Computed values

When SrAg6Al4Ge2O12 (C2/m) is calculated with r²SCAN, the G is 63 GPa and the elastic modulus (E) is 162 GPa.
We ran r²SCAN on a beta-zirconium(IV) molybdate(11-1) slab and found that its surface energy is 0.61 J/m^2.
We ran r²SCAN+rVV10 on NaCuSeF (P4/nmm) and found that its lowest plasma energy ħω_p over all polarisations is 0.48 eV, its ratio of the two largest principal plasma energies (smaller/larger) is 1, its fraction of incident solar radiation absorbed by a flat surface is 68 %, its visible light transmission (VLT) at 10 nm film thickness is 63 %, its plasmonic figure of merit −ε′/ε″ at 1064 nm is 0.57 and its R(1064 nm) is 59 %.
When the yttrium aluminum oxide Y3AlO6 (No. 36) is calculated with r²SCAN, Reuss's bound at 300 K, the bulk modulus (Reuss bound) at room temperature calculated with r²SCAN is 144.3 GPa.
When AlGaCdSiAs4 (No. 113) is calculated with r²SCANh, the formation energy from the elements is -0.39 eV atom⁻¹.
When the beryllium aluminum chromium selenide BeAlCrSe4 (No. 74) is calculated with r²SCAN, the formation energy from the elements is -0.90 eV atom⁻¹.
We ran r²SCAN+rVV10 on a wurtzite boron monoarsenide(11-20) slab and found that its surface energy is 1.54 J/m^2.
We ran r²SCAN on Be7SiN6 (No. 25) and found that its G is 199 GPa and its elastic modulus (E) is 466 GPa.
We ran r²SCAN+rVV10 on lithium gallium ditelluride (No. 115) and found that its formation energy from the elements is -0.69 eV atom⁻¹.
We ran r²SCAN+rVV10 on a Si3B4O12(001) slab (No. 5) and found that its surface energy is 0.31 J/m^2.
We ran r²SCAN on an Ag3Ge5P6(100) slab (No. 217) and found that its surface energy is 0.91 J/m^2.
When intermetallic LiAu2Tl (No. 51) is calculated with r²SCAN, the density is 11.45 g cm⁻³, the energy relative to competing phases is 94 meV per atom, the cohesive energy (E_coh) is 2.85 eV atom⁻¹ and the N(E_F) is 0.30 per eV per atom.
We ran Boltzmann equation in PET-MAD, on a structure that the potential relaxed and DFT didn't on hafnium(IV) oxide (No. 141) (temperature: 300, grain: 20) and found that its direction-averaged κ_L for 20 nm grains at room temperature from the phonon BTE with an MLIP is 6.15 W/(m K).
We ran r²SCAN+rVV10 on Mg2As2Te2S3 (P-3m1) and found that its atomic volume is 22.2 Å³/atom.
When In3CdAsSe4 (No. 1) is calculated with r²SCAN, of the electrons alone, at long wavelengths, the refractive index anisotropy (Δn) is 0.036 and the refractive index is 2.744.
When HgZnGa4O8 (F-43m) is calculated with r²SCAN, the formation energy from the elements is -1.76 eV atom⁻¹.
We ran r²SCAN on the aluminum tantalum oxide AlTa3O6 (No. 193) and found that its formation energy from the elements is -2.69 eV atom⁻¹.
We ran r²SCAN on the (211) surface of Zr3Ni2AlN (Fd-3m) (no spin) and found that its surface energy is 2.14 J/m^2.
When the potassium sodium phosphide KNaP6 (No. 1) is calculated with r²SCAN, the formation energy from the elements is -0.38 eV atom⁻¹.
When the platinum hafnium oxide PtHfO4 (No. 31) is calculated with r²SCAN, the atomic volume is 11.7 Å³/atom.
When the cadmium zinc arsenide CdZnAs4 (No. 76) is calculated with r²SCAN+rVV10, the G is 28 GPa and the elastic modulus (E) is 71 GPa.
We ran PBEsol on the (110) surface of Sc3ZnN (Pm-3m) and found that its electron work function is 2.68 eV.
We ran r²SCAN on the titanium tin fluoride TiSnF6 (No. 148) and found that its B_0 is 10 GPa.
When the barium vanadium telluride Ba3VTe5 (No. 193) is calculated with r²SCAN, the calculated band-gap energy is 0.00 eV.